When a nanosheet of Sn3S2Se4 is calculated with r2SCAN+rVV10 (remark: doubtful), the EA is 5.11 eV.
When SnGeS2 (Cmc21) is calculated with rev-vdW-DF2, the CBM effective mass is 0.30 mₑ.
When Ni3Fe5 (Cmmm) is calculated with LDA (remark: doubtful), the mean atomic volume is 10.1 Å^3/atom.
We ran PBEsol on PtMg2Li (Fm-3m) ((001) plane strained biaxially by -0.5%) and found that its density of electronic states g(E) within roughly 0.2 eV on either side of the Fermi level is 0.364 states/eV per atom, its average band velocity magnitude at EF is 8.141 10⁵ m/s, its strain energy per atom is 0.191 meV/atom and its direction-averaged in-plane stress σip (positive for tension) is -0.356 GPa.
As measured, PbTiO3 (P4mm) has a bulk modulus of 81.56 GPa. We ran PBE+U on cubic perovskite lead titanate and found that its bulk elastic modulus is 172 GPa.
When a nanosheet of tin disulfide is calculated with HSE06, the computed Eg^dir is 2.640 eV.
We ran PBEsol on NiAuS2 (R-3m) (constrained to the AuCrS2 lattice) and found that its computed VBM–CBM gap is 0.00 eV.
We ran PBE+D3(BJ) on HfWS3Te (P-6m2) and found that its density of electronic states g(E) within roughly 0.4 eV on either side of the Fermi level is 0.305 states/eV per atom.
When ordered Ga0.5Al0.5As0.5Sb0.5 (P3m1) is calculated with PET-OMAD-S (machine-learned potential), the VRH shear modulus G is 28.57 GPa, the E_Hill is 72.91 GPa, the C11 is 91.71 GPa, the C12 is 36.94 GPa, the C13 is 28.55 GPa and the C33 is 118.1 GPa.
When CrVO4 (Cmmm) is calculated with r²SCAN, the magnetization M is 0.50 μB/atom.
We ran LDA on MoNbS2Se2 (P3m1) and found that its ΔEf is -0.99 eV/atom.
We ran vdW-DF-cx on manganese diboride (P6/mmm) (remark: not the ground state) and found that its min. optical phonon freq. at Γ (imag. as negative) is 393.4 cm-1.